DFT results

1. BaSi2 [P4332], +2.4% biaxial strain in the (001) plane, other dimensions held: PBEsol+D3(BJ)-ATM+SOC lowest optical phonon frequency at Γ (imaginary shown as negative) 53.61 cm⁻¹
2. HgBe4SSe4 [R3m, No. 160]: HSE06 lowest optical phonon frequency at Γ (imaginary shown as negative) 28.94 cm⁻¹
3. Sc3Zr2TiCo6 [Cmmm, No. 65]: r2SCAN (remark: doubtful) lowest optical phonon frequency at Γ (imaginary shown as negative) 119.8 cm⁻¹
4. CsKPbF6 [P3m1, No. 156]: PBEsol lowest optical phonon frequency at Γ (imaginary shown as negative) -37.71 cm⁻¹, orientationally averaged electronic relative permittivity ε_r,∞ 2.395, isotropically averaged refractive index n(λ → ∞) 1.548, n_e − n_o -0.023
5. A15 trivanadium silicide: PET-OMat-S (machine-learned potential) lowest optical phonon frequency at Γ (imaginary shown as negative) 161.3 cm⁻¹
6. HfTiSe2Te2 [P-3m1, No. 164]: r2SCAN+D3(BJ) lowest optical phonon frequency at Γ (imaginary shown as negative) 26.28 cm⁻¹
7. CuMgPtSb [F-43m, No. 216]: PBEsol lowest optical phonon frequency at Γ (imaginary shown as negative) 60.77 cm⁻¹
8. CuAu-I ordered InGaAs2 [P-4m2], +2% uniaxial strain along [001]: PBEsol lowest optical phonon frequency at Γ (imaginary shown as negative) 58.77 cm⁻¹, average κ_L at 300 K 17.64 W/mK, lattice thermal conductivity perpendicular to the c axis at 300 K 17.84 W/mK, lattice thermal conductivity in the c direction at 300 K 17.23 W/mK, average lattice thermal conductivity of the isotopically pure crystal at 300 K 17.72 W/mK; vs measured: unstrained In0.5Ga0.5As (alloy, F-43m): thermal conductivity = 0.05 W/(cm K) (polycrystal, lattice part, minimum of the alloy series)
9. Cu2GeS2Se [Imm2], -0.5% biaxial strain in the (001) plane: PBEsol lowest optical phonon frequency at Γ (imaginary shown as negative) 67.66 cm⁻¹
10. Ag2HgSnS2Se2 [Fmm2], +1.2% biaxial strain in the (001) plane: PBEsol lowest optical phonon frequency at Γ (imaginary shown as negative) 19.90 cm⁻¹
11. ZrHf2CN2 [Imm2]: PBEsol lowest optical phonon frequency at Γ (imaginary shown as negative) 136.1 cm⁻¹, electron-phonon coupling strength λ 0.507, electron mean free path λ (300 K) 8.362 nm
12. Cd2MnS3 [P6_3mc, No. 186]: PET-OMat-S (machine-learned potential) (remark: not the ground state) lowest optical phonon frequency at Γ (imaginary shown as negative) 24.81 cm⁻¹